DFT results

Compound, Symmetry, Theory, Polycrystalline longitudinal sound velocity [km s⁻¹], Transverse wave speed cT in a polycrystalline solid [km s⁻¹], Debye temperature derived from elastic moduli [K], observed
half-Heusler AlLiSi, -, PET-OMAD-S (machine-learned potential), 8.186, 5.027, 641.1, -
InAlBP3, Cm, DFT-PBEsol, 6.714, 3.822, 479.1, -
B2Ge3P2Si, C2, MACE-MPA-0 (machine-learned potential), 6.532, 3.400, 446.6, -
AuEuMg2, Cmcm, DFT-HSE06, 3.194, 1.790, 201.0, -
Zr4SeS, C2/m, DFT-PBEsol, 5.593, 3.049, 370.2, -
PdRhYZn, F-43m, SevenNet-0 (machine-learned potential), 3.763, 0.756, 99.05, -
HNZr, F-43m, PET-OMAD-S (machine-learned potential), 7.691, 4.327, 660.1, -
AuCuSb4, Fdd2, DFT-PBEsol, 3.545, 1.548, 180.1, -
ordered Mo3Ge0.5Si0.5, Pm-3, PET-MAD-S 1.6 (machine-learned potential), 6.381, 3.718, 499.4, -
MoNbTi, Imma, DFT-PBEsol, 5.789, 2.755, 356.9, -
VIrSi, F-43m, PET-OMat-S (machine-learned potential), 5.375, 2.775, 368.3, -
C3InLuN6, R3, DFT-HSE06, 4.816, 2.534, 343.6, -
Mo6Ta2TiZr, Amm2, DFT-PBEsol, 5.375, 2.635, 347.8, -
ordered Ga0.4Al0.6N, Imm2, DFT-r2SCAN, 9.121, 5.266, 787.1, -
FrKTiCl6, F-43m, PET-MAD-S 1.6 (machine-learned potential), 2.814, 1.477, 160.2, -
Ir2P2STe, P21, DFT-PBEsol, 5.784, 3.340, 432.1, -
As4Hf3Rh4Ti, P-43m, SOGGA11, 4.930, 2.495, 315.9, -
Sn7Pb, P-43m, DFT-PBEsol, 3.312, 1.818, 183.1, -
Al3Fe2Mn, Cmmm, DFT-PBEsol, 6.694, 3.727, 533.9, -
AlHfIrRu, F-43m, DFT-PBEsol, 5.390, 3.007, 404.0, -
Ge2Ta3Zr, Fmm2, DFT-PBEsol, 5.171, 2.946, 378.3, -
TaIr2, Cmcm, DFT-PBEsol, 4.979, 2.689, 361.4, -
LaPdGa, C2/m, DFT-PBEsol, 3.769, 1.685, 204.4, -
Ag3LaZn, Cm, DFT-PBEsol, 3.380, 1.299, 160.5, -
GaInTe5, I-4, DFT-r2SCAN, 2.595, 1.652, 166.2, -
Cu4HfSc6Zr, I4/mmm, DFT-PBEsol, 5.015, 2.761, 346.6, -
NbS3V2, R32, DFT-PBEsol, 7.663, 4.482, 619.0, -
nickel monogermanide, P213, PET-OMAD-S (machine-learned potential), 4.589, 1.815, 262.9, -
Ta4CuAg3Al4, P2/m, DFT-PBEsol, 5.267, 2.974, 394.5, -
3C-carborundum, -, DFT-PBEsol, 12.10, 7.630, 1147, "longitudinal speed of sound 11.2 km/s (cubic), Debye temperature 1200 K (3C); SiC (phase not stated): transverse speed of sound 7.27 km/s"
CuHfInNi, F-43m, PET-OMat-S (machine-learned potential), 4.281, 2.154, 286.6, -
Mo4NbV, Cmmm, DFT-PBEsol, 6.395, 3.333, 447.8, -